Crystal, Symmetry, System, Functional, Result, experiment
Y6RuO12, "R-3, no. 148", -, MACE-MPA-0 (machine-learned potential), lowest optical phonon at the zone centre (negative if imaginary) 99.67 cm⁻¹, -
ScAlSi2, P-3m1, -, MACE-MPA-0 (machine-learned potential), lowest optical phonon at the zone centre (negative if imaginary) 107.7 cm⁻¹, -
V2MoNi, "P4/mmm, no. 123", -, PET-OMat-S (machine-learned potential), lowest optical phonon at the zone centre (negative if imaginary) 116.9 cm⁻¹, -
α-UH2O4, -, "+3% biaxial strain in the (100) plane, other dimensions held", DFT (r2SCAN), lowest optical phonon at the zone centre (negative if imaginary) 51.69 cm⁻¹; mean electronic relative permittivity 3.625; long-wavelength refractive index (mean over directions) 1.904, "unstrained UH2O4 (β, Pbca): refractive index = 1.735 (at 589 nm, least principal value)"